| formula | symmetry | case | theory | remark | result |
|---|---|---|---|---|---|
| bare Mo(110) versus amorphous Si3N4 with surface densities of 4.3 nm⁻² NH2 and 4.3 nm⁻² NH | - | initial uptake of MoO2Cl2 after the inhibitor hexafluoroacetylacetone (enol) (100 Pa; a layer with a one-molecule gap in each cell wherever it stays), P_prec = 10 Pa | transition-state theory on optB88-vdW//r²SCAN+rVV10 (no better than guessing on published processes) | r2SCAN+rVV10 missed its lab check on sticking probabilities; first steps on ideal surfaces, not a film's selectivity; one patch of a glass that a learned potential made; the slab has a lower form; this approach missed its lab check on selectivity; uptake on Mo(110) may be too high; uptake on Si3N4 is rough | decadic logarithm of the uptake rate ratio r(Mo(110))/r(Si3N4) at 250 °C 3.8; decadic logarithm of the uptake rate ratio r(Mo(110))/r(Si3N4) at 400 °C 3.9; decadic logarithm of the uptake rate ratio r(Mo(110))/r(Si3N4) at 550 °C 3.9 |
| alpha-quartz silicon dioxide | #154 | Hg_Si, total magnetic moment 1 μB for q = -1 and 0 μB for q = -2, metastable configuration at q = -1 | HSE06 | such values missed their lab check | ΔE_rel at q = -1, initial geometry q = -2 0.92 eV; Huang–Rhys factor in charge state -1, starting from the geometry of charge state -2 40; ħΩ (charge -1, -1/-2 configuration coordinate) 16 meV; ΔE_rel at q = -2, initial geometry q = -1 1.01 eV; Huang–Rhys factor in charge state -2, starting from the geometry of charge state -1 41; ħΩ (charge -2, -1/-2 configuration coordinate) 18 meV |
| dissociation of adsorbed CH3CH2OH into adsorbed CH2CH2OH and H on CO-precovered Rh(111) (9.9 CO per nm²) | - | lateral cell area: 1.01 nm² | RPBE//rev-vdW-DF2 | any barrier to entering the layer is left out | transition-state energy referenced to the vapor-phase reactant 2.23 eV |
| YAG (Y3Al5O12) | Ia-3d | Zn on Y's site | HSE06 | a lower state may be missing; a further charge may be stable; not checked against measurements | most positive stable charge state 2 e; minimum stable charge state -1 e |
| tungsten aluminum boride MAB phase | - | - | r2SCAN | not checked against measurements | A_FS (sum of spin-up and spin-down) 13.4 Å⁻²; ⟨v_F⟩ 5.71 ×10⁵ m/s; N(E_F) 0.184 states/(eV atom) |
| the reaction CCCC* → CCC* + C* on Si-terminated NiSi2(111) | - | - | harmonic transition-state theory on optB88-vdW//rev-vdW-DF2 | the same calculation in rev-vdW-DF2 missed its lab check on barriers; the surface itself rearranges; a much lower path may exist | 200 °C forward rate constant, log10(k/s⁻¹) -9.3; 300 °C forward rate constant, log10(k/s⁻¹) -5.3; 400 °C forward rate constant, log10(k/s⁻¹) -2.4 |
| IrCl(CO) on Ir(111) with 3.9 preadsorbed CO per nm² | - | lateral cell area: 1.03 nm² | rev-vdW-DF2 | - | minimum Ir(ads)-Ir(surf) bond distance 2.53 Å; nearest surface Ir distance from adsorbate C 2.02 Å; Ir-C bond length of the adsorbed species 1.97 Å; C-O bond length of the adsorbed species 1.19 Å; Ir-Cl bond length of the adsorbed species 2.21 Å |
| SiH3SiH2SiH2* → SiH2SiH2* + SiH3* step on the Ni-terminated (100) facet of δ-Ni2Si, indexed with b < a < c | - | - | optB88-vdW//rev-vdW-DF2 | the same calculation in rev-vdW-DF2 missed its lab check; an adsorbate has partly split; an earlier saddle may be higher | activation energy from the adsorbed reactant 0.23 eV |
| W(110) (clean surface) | - | bis(cyclopentadienyl)dimethylhafnium adsorbed on a full inhibitor layer of acetylacetone (enol) (bound by Hacac → C5H7O2* + ½ H2; 2.7 per nm²), slab cell with a surface area of 1.48 nm² | rev-vdW-DF2//r²SCAN+rVV10 | not checked against measurements | molecular adsorption energy, E(surface + molecule) − E(surface) − E(molecule) -0.56 eV |
| TiN | Fm-3m | A step (close-packed, with a square microfacet) on the N-ended (111) surface, unreconstructed, one layer high, from the vicinal (113) surface with terraces 4.3 Å wide, lowest-energy edge termination in PBEsol at midway chemical potentials, whose least coordinated atom is N with 3 neighbours, with 0.33 fewer N atoms per period than the crystal and its terraces would have, for the N atom with 3 neighbours within 2.53 Å | PBEsol | - | outward displacement from the bulk position normal to the vicinal surface -0.19 Å; mean bond-length relaxation (d − d_bulk)/d_bulk -8.8 % |
| gas-phase reaction Si3H8 → SiH3SiHSiH3 + H | - | - | r²SCAN-D4//PBE0-D3(BJ) | not checked against measurements | 298 K enthalpy of reaction 343.6 kJ mol⁻¹ |
| cyclo[C(CH3)CH2CH2CHCH] adsorbate on PtSi(011) with Si termination (axes b < a < c) | - | - | optB88-vdW//rev-vdW-DF2 | the same calculation in rev-vdW-DF2 missed its lab check | E_f (vs. CH4(g), H2(g)) 4.05 eV |
| deposition of MoSi2(s) from Mo(C6H6)2(g) and 4 Si2Cl6(g), releasing 2 C6H6(g) and 6 SiCl4(g) | - | - | CCSD(T) with measured sublimation enthalpies and rev-vdW-DF2's formation energy of the solid | - | Δ_rH(298 K) -4.04 eV |
| ScPtZn | #63 | r2SCAN-relaxed structure, a < c < b | PBEsol + Boltzmann transport with a constant mean free path | the same calculation in r2SCAN missed its lab check; a component's sign depends on the scattering that is assumed | 295 K ordinary Hall coeff. (low field, B along a, − for electrons, + for holes) -0.664 ×10⁻¹⁰ m³/C; ordinary low-field Hall coefficient R_H for B ∥ b at 295 K (negative for electrons) 0.777 ×10⁻¹⁰ m³/C; low-field ordinary Hall coefficient R_H at 295 K for B ∥ c -0.581 ×10⁻¹⁰ m³/C; direction-averaged ordinary low-field Hall coefficient R_H at 295 K (negative for electrons) -0.156 ×10⁻¹⁰ m³/C |
| amorphous InGaZnO4 of low density (5.53 g/cm³) | - | O atom (bonded to 1 Ga and 3 Zn at 1.91 to 2.27 Å), defect-free, quenched sample 8 | LAK on r²SCAN geometries | such values missed their lab check; a learned potential made the glass; the sign means little, as η is near 1 | electric quadrupole coupling constant C_Q of the O-17 nucleus -2.62 MHz |
| the reaction CH3CCH* → CH3CC* + H* on N-terminated ε-TaN(10-11) | - | - | r²SCAN+rVV10//rev-vdW-DF2 | the same calculation in rev-vdW-DF2 missed its lab check | activation energy from the adsorbed reactant 1.47 eV; transition-state energy referenced to the vapor-phase reactant -2.41 eV |
| 2H-WS2 (P63/mmc) with As on 6.25% of the S sites (2.3×10²¹ cm⁻³) | - | bulk layered crystal, periodic array of neutral dopants, at the undoped r2SCAN+rVV10 lattice | r²SCAN on r²SCAN+rVV10 geometries | the same calculation in HSE06 missed its lab check | SOC-induced change in optical effective mass (undoped host, rigid bands, same hole concentration) 0.0 % |
| the reaction CoCl* → Co* + Cl* on Si-terminated CoSi2(111) precovered with 2.7 Co per nm² | - | 1.12 nm² cell | harmonic transition-state theory on rev-vdW-DF2 | this method missed its lab check on clean surfaces' barriers; the program warned about an electronic state | 200 °C forward rate constant, log10(k/s⁻¹) 11.3; 300 °C forward rate constant, log10(k/s⁻¹) 11.5; 400 °C forward rate constant, log10(k/s⁻¹) 11.7; log10 k_b (s⁻¹ per site, unit coverages) at 300 °C 12.3 |
| a shorted capacitor of wurtzite AlN (0001) between Ir(001) electrodes | - | 8 cation planes thick, fcc Ir strained to fit the film, abrupt single-domain model, at the interface that the polarization points away from | r²SCAN+rVV10 | not checked against measurements | areal density of N(film)–Ir(electrode) contacts 13.7 per nm²; shortest distance from a film nitrogen atom to an electrode iridium atom 2.07 Å; interatomic distance averaged over N(film)···Ir(electrode) contacts 2.19 Å; areal density of Al(film)–Ir(electrode) contacts 18.9 per nm²; shortest distance from a film aluminum atom to an electrode iridium atom 2.76 Å; interatomic distance averaged over Al(film)···Ir(electrode) contacts 2.96 Å |
| reaction SiH* → H* + Si* on Si-terminated TiSi(210) (axes b < c < a) | - | - | harmonic transition-state theory on r²SCAN+rVV10//rev-vdW-DF2 | the same calculation in rev-vdW-DF2 missed its lab check on barriers | 200 °C forward rate constant, log10(k/s⁻¹) 10.4; 300 °C forward rate constant, log10(k/s⁻¹) 10.9; 400 °C forward rate constant, log10(k/s⁻¹) 11.3; log10 k_b (s⁻¹ per site, unit coverages) at 300 °C 9.6 |
| polar o-HfO2 with 6.25% of the cations replaced by Al and 1.56% of the O sites left vacant as compensation | - | (111) film biaxially strained by +1%, one Hf30Al2O63 SQS, P reversal in 32 f.u., lowest path found, path unconstrained | r²SCAN+rVV10 | not checked against measurements | ΔE_sw (switching barrier) 45.2 meV per formula unit |
| gaseous MoF(OH) | - | name: fluoro(hydroxo)molybdenum | ωB97M-V//ωB97X-D3(BJ) | - | E(cation//cation) − E(cation//neutral) -0.41 eV |
| ZnO (zinc(II) oxide) | - | As_Zn, charge +3, defect conc. 1E20 cm-3, w/o free-carrier scattering | HSE06 (partly with r²SCAN force constants) + T-matrix and Boltzmann transport | the same calculation in r2SCAN missed its lab check on dopants that give free carriers; the longest shear waves are probably too slow | ⟨τ_ph-def⁻¹⟩ at 0.5 THz (mass difference only) 0.00023 ns⁻¹; ⟨τ_ph-def⁻¹⟩ at 1 THz (mass difference only) 0.0036 ns⁻¹ |
| gas-phase MgI2 fragmenting into MgI and atomic iodine | - | - | r²SCAN-D4//ωB97X-D3(BJ) | not checked against measurements | bond dissociation energy at 0 K 3.34 eV |